Compound  Space group  System  Functional  Remark  Result  observed
MgCdZnO$_3$  Cm, #8  neutral cadmium vacancy (V$_{Cd}$) (site 1 of 2), 36-atom cell, from the pure elements  PBEsol  -  E$_{form}$ 5.02 eV  -
zinc silicon nitride (ZnSiN$_2$)  P3m1, #156  (11$\bar{2}$0) surface, 7.7 Å film  PBE  -  computed band gap 1.05 eV  -
Hf2ZrS6  C2/m  -  PET-OMAD-S+D3(BJ) (machine-learned potential)  -  volume 20.3 Å^3/atom  -
GeSi2O6  C2  neutral Si-on-Ge antisite, 36-atom cell, from the pure elements  PBE  doubtful: it includes the strain energy of another functional's geometry  E$_{form}$ -3.87 eV  -
cubic aluminum nitride  F$\bar{4}$3m, #216  (110) surface, 9.3 Å film  HSE06  -  EA 2.70 eV  AlN (wurtzite, P63mc): electron affinity 1.9 eV (298 K)
ordered Hf$_{0.5}$Ti$_{0.5}$O$_2$  P2$_1$, #4  neutral hafnium vacancy (V$_{Hf}$), 24-atom cell, from the pure elements  r2SCAN+rVV10  doubtful: it includes the strain energy of another functional's geometry  E$_{form}$ 17.54 eV  -
CdI2-type iron(II) bromide  -  two-dimensional (2D) nanosheet, 4 layers  LDA (VWN)  -  net spin moment 1.33 μB per atom  -
ThPd  Pnma, #62  -  PET-MAD-S 1.6 (machine-learned potential)  -  bulk modulus K 103 GPa  -
Cu2HgZn  Pmmm  (110) surface, 8.6 Å film  PBEsol  -  nearest-neighbor distance averaged over all atoms 2.572 Å; vertical distance between the film's topmost and bottommost nuclei 6.914 Å; closest atom–atom distance 2.513 Å  -
WSSe  P$\bar{3}$m1, #164  two-dimensional (2D) nanosheet, 4 layers  r2SCAN  -  ionisation energy 4.67 eV  -
YPtGa$_3$  I$\bar{4}$m2, #119  -  PBEsol  -  DOS within ~0.4 eV of E$_F$ 0.387 states/eV per atom  -
IrSbTe  Pca2$_1$, #29  (100) surface, 9.6 Å film  PBE  doubtful: it includes the strain energy of another functional's geometry  specific surface energy 0.97 J m⁻²  -
Mn$_2$CoNiP$_2$  Pmn2$_1$, #31  (100) surface, 6.8 Å film  PBEsol  -  specific surface energy 2.31 J m⁻²  -
TaSe2  P63/mmc  sheet, 2 layers  r2SCAN  -  DOS within ~0.2 eV of E$_F$ 0.772 states/eV per atom  -
B2 nickel monoaluminide  Pm$\bar{3}$m, #221  -  PW91  -  DOS within ~0.2 eV of E$_F$ 0.407 states/eV per atom; ⟨v$_F$⟩ 7.466 10⁵ m/s  -
LiRhO$_2$  I4$_1$/amd, #141  -  PBE  -  unit cell dimension a 6.057 Å; c 8.569 Å  -
ordered Sn$_{0.5}$Si$_{0.5}$O$_2$  Cmmm, #65  (010) surface, 6.5 Å film  HSE06@PBE  -  ionisation energy 8.87 eV  -
galena (lead sulfide)  Fm$\bar{3}$m, #225  -  LDA  -  polycrystalline longitudinal sound velocity 3.728 km s⁻¹; transverse acoustic velocity v$_T$ in polycrystalline form 2.071 km s⁻¹; Debye temperature from elastic constants 234.5 K  longitudinal speed of sound 3450 m/s (300 K, ultrasonic pulse-echo), transverse speed of sound 1910 m/s (NaCl type), Debye temperature 229 K (from elastic constants)
Sr$_3$Si$_6$N$_2$O$_{12}$  P$\bar{3}$, #147  -  MACE-MPA-0+D3(BJ) (machine-learned potential)  -  formation energy -2.89 eV/atom  -
nickel phosphorus trisulfide (NiPS$_3$)  C2/m, #12  -  PBE+D3(BJ)  not the ground state  average interlayer spacing 6.163 Å  -
silver(III) oxide (Ag$_2$O$_3$)  Fdd2, #43  -  HSE06@PBE  -  computed largest energy gap near the Fermi level 1.839 eV; computed E$_{LUMO}$ − E$_{HOMO}$ 1.839 eV  -
MoTeSe  -  sheet  r2SCAN  -  hole effective mass (harmonic mean over directions) 0.613 m₀  -
diamond cubic Si  Fd-3m  (111) surface, 9.4 Å film, hydrogen-capped  HSEsol  -  ionisation energy 5.24 eV  -
ordered Hf$_{0.5}$Ti$_{0.5}$Si$_2$  Amm2, #38  -  PET-MAD-S 1.6 (machine-learned potential)  without LO-TO splitting  highest Γ-point phonon frequency 459 cm-1  -
Mg2TeS  P-4m2  neutral F interstitial, 32-atom cell, from the pure elements  PBE  -  E$_{form}$ -3.47 eV  -
BaLa$_2$HfO$_6$  -  film with its surfaces parallel to the (001) planes, about 9 Å thick (on the ordered crystal's own axes)  HSE06@PBE  -  EA 0.87 eV  -
BiSbSTe$_2$  C2/m, #12  two-dimensional (2D) nanosheet, 2 layers  LDA  -  ionisation energy 5.16 eV  -
WAs  I4$_1$md, #109  (110) surface, 3.5 Å film  LDA  -  electron work function 4.74 eV  -
ordered W$_{0.5}$Mo$_{0.5}$N  P6$_3$/mmc, #194  neutral nitrogen vacancy (V$_{N}$), 32-atom cell, from the pure elements  MACE-MPA-0 (machine-learned potential)  -  E$_{form}$ 1.48 eV  -
alpha-titanium monoxide  C2/m, #12  (010) surface, 8.2 Å film  LDA  -  DOS within ~0.2 eV of E$_F$ 0.411 states/eV per atom  -
ZnIn$_2$  I4/mcm, #140  (101) surface, 6.6 Å film  PBE  -  specific surface energy 0.44 J m⁻²  -
ordered CdSe$_{0.5}$S$_{0.5}$  P$\bar{4}$m2, #115  -  PBE+D3  -  volume 26.6 Å^3/atom  -